Simulation summary

Within rev-vdW-DF2, an adlayer of MoCp on Si-terminated Mo5Si3(110) (periodic surface cell of 1.68 square nanometres) (remark: a forced packing, past saturation) is found to have a surface work function at 6.0 adsorbates/nm² of 4.19 eV and an adsorbate Bader charge, averaged over the adlayer, at 6.0 adsorbates/nm² of 0.08 e. Within RPBE on rescaled r²SCAN geometries, a free-standing 1.08 nm thick (100) film of PtAl2 in Fm-3m (7 atomic layers, both faces Al-terminated) (remark: this method missed its lab check on elements' work functions) is found to have a work function Φ of 3.84 eV. An unsupported (100) film with a thickness of 0.63 nm, made of Cu3Al in Pmmn (a shorter than b, 3 atomic layers) was studied in r²SCAN (remark: this method missed its lab check on elements' work functions), where its work function Φ equals 4.81 eV. Al(100) slab, initially bare, with N surface coverage of 18.9 atoms per square nanometre (in-plane supercell area: 1.27 nm2) was studied in r²SCAN+rVV10 (remark: a rebuilt layer, which a real surface needn't reach; this method missed its lab check on level shifts), where its Φ equals 3.19 eV and its Φ(modified) − Φ(unmodified) equals -1.23 eV. A free-standing wire, 0.43 nm across and running along [0001], of WC in P-6m2 (wire stoichiometry W2C2, 4 atoms in the 1D unit cell) was studied in PBEsol on rescaled r²SCAN geometries (remark: this method missed its lab check on elements' work functions; partly reconstructed from the ideal cut), where its work function Φ equals 4.93 eV. Ir(100) slab, initially bare, with F surface coverage of 27.2 atoms per square nanometre (in-plane supercell area: 1.18 nm2) was studied in RPBE//r²SCAN+rVV10 (remark: a rebuilt layer, which a real surface needn't reach; r2SCAN+rVV10 missed its lab check on level shifts), where its Φ equals 7.51 eV and its Φ(modified) − Φ(unmodified) equals 2.11 eV. A free-standing wire, 0.42 nm across and running along [100], of Nb3Al in Pm-3n (wire stoichiometry AlNb3, 4 atoms in the 1D unit cell) was studied in PBEsol on rescaled r²SCAN geometries (remark: this method missed its lab check on elements' work functions; counted from a Fermi level inside its gap), where its work function Φ equals 3.86 eV. Within r²SCAN, a free-standing 0.73 nm thick (110) film of Ta2Si in I4/mcm (7 atomic layers, both faces Ta-terminated and cut 0.75 Å above the next Si layer) (remark: this method missed its lab check on elements' work functions) is found to have a work function Φ of 4.04 eV. Rh(100) slab, initially bare, with Br surface coverage of 10.5 atoms per square nanometre (in-plane supercell area: 1.15 nm2) was studied in RPBE//r²SCAN+rVV10 (remark: a rebuilt layer, which a real surface needn't reach; r2SCAN+rVV10 missed its lab check on level shifts; r2SCAN+rVV10's magnetism here may be an artefact), where its Φ equals 5.96 eV and its Φ(modified) − Φ(unmodified) equals 1.04 eV. A free-standing wire, 0.47 nm across and running along [100], of Ru2Al3 in I4/mmm (wire stoichiometry Al2Ru2, 4 atoms in the 1D unit cell) was studied in PBEsol on rescaled r²SCAN geometries (remark: this method missed its lab check on elements' work functions), where its work function Φ equals 3.89 eV. An unsupported (112) film with a thickness of 0.41 nm, made of Pt2Si in I4/mmm (2-layer slab) was studied in r²SCAN (remark: this method missed its lab check on elements' work functions), where its work function Φ equals 5.46 eV. Within rev-vdW-DF2//r²SCAN+rVV10, a rearranged form of bare C54-TiSi2(001), after adsorbing 23.0 O per nm² (in-plane supercell area: 1.57 nm2) (remark: a rebuilt layer, which a real surface needn't reach) is found to have a Φ of 4.82 eV and a Φ(modified) − Φ(unmodified) of 0.23 eV.